Crystal, Symmetry, Case, Functional, Remark, Formation energy [eV]
Nb-Mn-Rh compound NbMnRh6, P4/mmm, "neutral Rh-site vacancy (site 2 of 2), 32-site supercell, all Δμ = 0 relative to the elemental phases", DFT-PBEsol, -, 2.60
Hf2CSn, R3m, "neutral Hf-site vacancy (site 1 of 2), 28-site supercell, all Δμ = 0 relative to the elemental phases", DFT-PBEsol, -, 4.45
Ba2Rh5Ge4, Fmmm, "neutral Rh vacancy (site 1 of 3), 33-atom cell, from the pure elements", DFT-PBEsol, -, 1.80
Pb8S4SeTe3, P-1, "neutral Pb-on-S antisite (site 1 of 2), 32-atom cell, from the pure elements", AM05, doubtful: it includes the strain energy of another functional's geometry, 2.79
Ti7Al6, R-3m, "neutral Ti vacancy (6-fold site), 52-atom cell, Al-rich", DFT-PBEsol, -, 0.59
Sb2STe2, P-1, "neutral S-on-Sb antisite (next to 2 S and 4 Te), 30-site supercell, all Δμ = 0 relative to the elemental phases", rev-vdW-DF2, -, 0.98
Nb-Rh-Co compound Nb2RhCo, P4/mmm, "neutral Nb-site vacancy, 32-site supercell, all Δμ = 0 relative to the elemental phases", DFT-r2SCAN, doubtful, 1.71
TaVSi, P-62m, "neutral V-on-Ta antisite, 27-atom cell, from the pure elements", optB88-vdW, doubtful: it includes the strain energy of another functional's geometry, 0.45
La2NiPtO6, P21/c, "neutral O vacancy (site 3 of 3), 40-atom cell, from the pure elements", DFT-HSE06, doubtful: it includes the strain energy of another functional's geometry, 2.85
Sc5Si2Bi, Fmmm, "neutral Bi-site vacancy, 32-site supercell, all Δμ = 0 relative to the elemental phases", DFT-PBEsol, -, 3.71
Sr-Au-Zn-Al compound Sr2AuZn4Al3, P-4m2, "neutral Sr-site vacancy, 40-site supercell, all Δμ = 0 relative to the elemental phases", DFT-HSE06, doubtful: it includes the strain energy of another functional's geometry, 2.82
Ca2NiAuN (calcium nickel gold nitride), P4/mmm, "neutral Au-on-Ni antisite, 30-site supercell, all Δμ = 0 relative to the elemental phases", PET-OMat-S (machine-learned potential), -, 1.06
SnSiO3, R-3, "neutral Sn interstitial, 30-site supercell, all Δμ = 0 relative to the elemental phases", DFT-HSE06, doubtful: it includes the strain energy of another functional's geometry, 2.74
Rh-Co-Zn-Al compound RhCoZnAl, F-43m, "neutral Zn-site vacancy, 32-site supercell, all Δμ = 0 relative to the elemental phases", DFT-HSE06, doubtful: it includes the strain energy of another functional's geometry, 2.90
ordered PtS0.5Se0.75Te0.75, P1, "neutral S interstitial, 24-site supercell, all Δμ = 0 relative to the elemental phases", DFT-r2SCAN, doubtful: it includes the strain energy of another functional's geometry, 1.46
La-Rh-Ni-Al compound La2RhNi8Al, Cmmm, "neutral La-site vacancy, 36-site supercell, all Δμ = 0 relative to the elemental phases", PET-OMat-S (machine-learned potential), -, 4.41